First-principles data

magnesium oxide, Sc-vacancy pair (Sc_Mg–Vac_Mg), lowest-energy configuration for each charge state by HSE06 (remark: not checked against measurements) → (+1/0) CTL above the VBM 0.39 eV, ∂(ε(+1/0) − E_VBM)/∂P -3 meV/GPa, pressure derivative of the (+1/0) level depth below the conduction-band minimum 68 meV/GPa
germanium, P–vacancy pair (E center) (P_Ge–Vac_Ge), at the measured lattice, charge -2, spin 1/2, about Cs symmetry, nucleus: Ge with 4 Ge at 2.45 to 2.49 Å, 4.33 Å from the atom with the most spin, mean of 2 alike by PBEsol on HSE06 geometries (remark: probably depends on the cell's size; sensitive to the k-mesh) → integrated spin magnetization in the atom's Voronoi volume 0.031 electrons
gaseous AlMe2(hmds), name: (bis(trimethylsilyl)amido)dimethylaluminium by ωB97X-D3(BJ) → Al–C distance (center to ligand) 1.952 Å, Al–N interatomic distance 1.803 Å, carbon–aluminum–carbon angle 121 °, C-Al-N bond angle 120 °
V_O near the interface of nitrided SiO2 on Si(001), 1.1 Å into the amorphous SiO2 from interface 1, site bonded to 2 Si, EF at the VBM of Si, vs. O2 molecules by r2SCAN (remark: one site in one model; not checked against measurements) → formation energy of the +2 charge state 8.67 eV, formation energy of the +1 charge state 8.09 eV, formation energy of the 0 charge state 5.49 eV
AlN(10-10) surface with each top-layer Al capped by one OH and each top-layer N by one H, gain peak (mostly the symmetric C-H stretch of CH3 bonded to N) in the infrared difference spectrum (after less before, reacting groups only, field normal to the surface, 20 cm-1 line width) of the step O-H* + Hf(NMe2)4 → O-Hf(NMe2)3* + HNMe2, in-plane cell area of 0.9 nm² by r2SCAN+rVV10 (remark: not checked against measurements; noisy force constants; the product may have lower forms) → IR intensity gain per cell, expressed as a single line of equal peak height 83 km/mol
amorphous InGaZnO_x (In/Ga/Zn molar ratio 2/1/3), O atom (bonded to 3 In and 1 Zn; 4.00 Å from the defect) at interstitial H (charge +1; as a hydroxyl; nearest metals In at 2.5 Å, In at 2.6 Å, Ga at 2.6 Å, Zn at 2.7 Å and In at 2.7 Å) by r2SCAN (remark: not checked against measurements; a learned potential made the glass; without the cell's charged background, about 0.2 eV higher per unit of positive charge; with the core hole its sign may differ) → initial-state ΔBE(O 1s) vs. the O mean in the defect-free film 0.33 eV, defect-induced initial-state shift in the O 1s binding energy of the same atom 0.19 eV
amorphous InGaZnO_x (In/Ga/Zn molar ratio 4/1/1), Ga atom (bonded to 5 O; 3.94 Å from the defect) at an O vacancy holding one H (charge +1; as H on metal; the missing O was bonded to 2 In and 1 Ga; nearest metals Ga at 1.7 Å, In at 2.4 Å, In at 2.6 Å, In at 3.3 Å and In at 3.6 Å) by r2SCAN (remark: such values missed their lab check; a learned potential made the glass) → quadrupole interaction constant C_Q of the ⁷¹Ga nucleus -11.1 MHz, electric field gradient asymmetry parameter 0.69
amorphous InGaZnO_x (In/Ga/Zn molar ratio 3/2/1), O atom (neighbours Ga at 1.83 Å (which has 4 O), In at 2.05 Å (5 O), In at 2.14 Å (6 O)), sample 1, generated by quenching, no defect introduced, smeared by 1 eV, energy axis anchored to the peak position measured for ZnO by LAK with a full core hole on r2SCAN geometries (remark: such values missed their lab check; a learned potential made the glass) → E_onset (O K-edge, σ = 0.25 Mb) 531.83 eV, center of mass of the O K-edge XAS spectrum between 528 and 548 eV 538.32 eV, O K-edge XANES peak energy (peak 1 of 3) 534.5 eV, O K-edge absorption peak energy (2nd of 3 peaks) 536.3 eV, energy position of peak 3 of 3 in the O K-edge absorption spectrum 541.9 eV
one Au adatom on the Ru(0001) surface biaxially compressed by 3% by transition-state theory on RPBE with r2SCAN+rVV10's prefactor (remark: not checked against measurements) → hop frequency per pathway in the easiest direction at 25 °C 4.6e+10 s⁻¹
the gas-phase dissociative ionization e⁻ + TeCl(NHtBu) → Te(NHtBu)⁺ + Cl + 2 e⁻ by ωB97M-V//ωB97X-D3(BJ) (remark: not checked against measurements; a ground state's spin is unsure; spin-contaminated) → 0 K thermochemical threshold energy 10.28 eV
cobalt (space group Fm-3m, #225), stretched along [100], otherwise unconstrained by RPBE (remark: past the first instability in PBEsol) → true tensile stress at 45% strain 32.1 GPa, true tensile stress at 47.5% strain 31.7 GPa
baddeleyite (zirconium dioxide), Ca-Ti pair (Ca_Zr–Ti_Zr), charge -1, spin 1/2, about C1 symmetry, nucleus: Zr with 7 O at 2.05 to 2.22 Å, 2.2 Å from the atom with the most spin by HSE06 (remark: this charge is never the stable one; the isotropic part is numerically unsure by about 3 MHz; the isotropic part lacks core polarization) → smallest-magnitude principal value of the ⁹¹Zr hyperfine tensor 6.46 MHz, ⁹¹Zr principal hyperfine coupling constant of intermediate magnitude 6.60 MHz, largest-magnitude principal value of the ⁹¹Zr hyperfine tensor 7.62 MHz